First-principles data

PBE0-D3(BJ)//ωB97X-D3(BJ) run on Cl⁻ formation from gaseous MoF2Cl2 by electron-induced ion-pair dissociation, leaving MoF2Cl⁺ (remark: not checked against measurements) finished: reaction threshold energy from thermochemistry at 0 K = 9.08 eV
ωB97M-V//ωB97X-D3(BJ) run on gas-phase dissociative ionization e⁻ + Ir(acac)(CO)2 → Ir(acac)(CO) + CO⁺ + 2 e⁻, acac: acetylacetonato (remark: not checked against measurements) finished: reaction threshold energy from thermochemistry at 0 K = 17.03 eV